DFT results

Q: What does HISS give for amorphous indium hafnium zinc oxide (In:Hf:Zn = 3:1:2 in atomic ratio) with interstitial hydrogen (model 2 (145 atoms/cell)) (remark: a learned potential made the glass; not checked against measurements)?
A: The energy below the CB edge at which the formation energies of the most stable +1 site and the most stable -1 site cross (hydride only for charge -1) is -0.39 eV and the energy separation E_C − E_T for the +1/-1 transition between the lowest-energy sites of the two charge states is -0.39 eV.

Task: estimate the RPBE at r2SCAN's lattice result for the Al_Si-O_i complex in 4H-SiC (4H polytype, charge +1, Cs symmetry, local vibrational mode: the 3rd highest of 4, mainly a stretch of Si-O, in a phonon gap) (remark: its lab check passed, but had no case like this).
Answer: mode frequency (harmonic) 676 cm-1

Task: estimate the r2SCAN+rVV10 result for H at the coherent Cu(111)–2 ML h-BN interface (area per solute 0.66 nm², supercell with 1:1 surface cells, rotation angle 0°, in-plane strains in BN of 0.7% and 0.7%) (remark: not checked against measurements; an idealized interface, with no sites tried inside the BN).
Answer: segregation energy at the most stable site, relative to an interstitial site in bulk Cu (negative = favorable segregation) -0.63 eV

Q: What does r2SCAN give for an In atom (bonded to 5 O and 1 H; to 6 O without the defect; 2.21 Å from the defect) at an O vacancy holding one H (charge +1; as H on metal; the missing O was bonded to 4 In; nearest metals In at 2.2 Å, In at 2.4 Å, In at 2.6 Å, In at 2.7 Å and Ga at 2.9 Å) in amorphous In-Ga oxide (In:Ga = 3:1) (remark: such values missed their lab check, which had only other elements; a learned potential made the glass)?
A: The ¹¹⁵In C_Q is -268 MHz and the EFG tensor asymmetry is 0.72.